{"compound": "fluorite titanium dioxide", "method": "MACE-MPA-0 (machine-learned potential)", "lowest optical phonon at the zone centre (negative if imaginary) [cm⁻¹]": 147.7}
{"compound": "BAl3N4", "space_group": "Pmm2", "method": "PET-MAD-S 1.6 (machine-learned potential)", "lowest optical phonon at the zone centre (negative if imaginary) [cm⁻¹]": 233.1}
{"compound": "Y2Sc3InP6", "space_group": "Cm", "method": "PET-OMat-S (machine-learned potential)", "lowest optical phonon at the zone centre (negative if imaginary) [cm⁻¹]": 57.90}
{"compound": "AlGaAsSb", "space_group": "P3m1", "method": "GGA-PBEsol", "lowest optical phonon at the zone centre (negative if imaginary) [cm⁻¹]": 50.97}
{"compound": "InTaN2F2", "space_group": "P-4m2", "method": "SevenNet-0 (machine-learned potential)", "lowest optical phonon at the zone centre (negative if imaginary) [cm⁻¹]": -69.22}
{"compound": "SiGe", "space_group": "Pm", "method": "GFN1-xTB (tight binding)", "lowest optical phonon at the zone centre (negative if imaginary) [cm⁻¹]": 56.19}
{"compound": "cubic aluminum phosphide", "system": "+1.6% biaxial strain in the (001) plane", "method": "PBEsol+D3(BJ)", "lowest optical phonon at the zone centre (negative if imaginary) [cm⁻¹]": 434.7}
{"compound": "ZnCdSe2", "space_group": "P3m1", "method": "r²SCAN", "lowest optical phonon at the zone centre (negative if imaginary) [cm⁻¹]": 42.51}
{"compound": "SnSi3C2Ge2", "space_group": "Cm", "method": "PET-MAD-S 1.6 (machine-learned potential)", "remark": "doubtful: it relaxed to a cell whose proportions differ from the given one's by over 8%", "lowest optical phonon at the zone centre (negative if imaginary) [cm⁻¹]": 79.35}
{"compound": "Al2Sc3N5", "space_group": "I4/mmm", "method": "GGA-PBE", "remark": "doubtful", "lowest optical phonon at the zone centre (negative if imaginary) [cm⁻¹]": 105.9}
{"compound": "Ge3Si", "space_group": "P-3m1", "system": "+1% biaxial strain in the (11-20) plane", "method": "GFN1-xTB (tight binding)", "lowest optical phonon at the zone centre (negative if imaginary) [cm⁻¹]": 44.05}
{"compound": "WVN2", "space_group": "P-3m1", "method": "GGA-PBEsol", "lowest optical phonon at the zone centre (negative if imaginary) [cm⁻¹]": 209.8}
{"compound": "CdSiN2", "space_group": "R3m", "system": "-0.5% biaxial strain in the (0001) plane", "method": "PET-MAD-S 1.6 (machine-learned potential)", "lowest optical phonon at the zone centre (negative if imaginary) [cm⁻¹]": 125.6}
{"compound": "GaInPAs", "space_group": "P3m1", "method": "GGA-PBEsol", "lowest optical phonon at the zone centre (negative if imaginary) [cm⁻¹]": 49.61}
{"compound": "AlOCl", "space_group": "Pmmn", "system": "-2% uniaxial strain along [100]", "method": "r2SCAN+rVV10", "lowest optical phonon at the zone centre (negative if imaginary) [cm⁻¹]": 132.2}
{"compound": "MoWS2Te2", "space_group": "P-6m2", "system": "-0.5% uniaxial strain along [0001]", "method": "PET-OMAD-S+D3(BJ) (machine-learned potential)", "lowest optical phonon at the zone centre (negative if imaginary) [cm⁻¹]": 39.00}